Simulation summary

Formula, Case, Theory, Remark, "Mean ICOHP of the intact back bonds to Ge, Si before the modification (surface Si bonded to 1 O of the added atoms) [eV]", "Mean ICOHP of the intact back bonds to Ge, Si after the modification (surface Si bonded to 1 O of the added atoms) [eV]"
initially bare Si0.5Ge0.5(100)-p(2×2) with buckled dimers after adsorption of 3.3 O per nm², lateral cell area of 1.23 nm², r2SCAN+rVV10, "a rebuilt layer, which a real surface needn't reach; from a provisional projection; one random arrangement of the alloy", -5.20, -5.44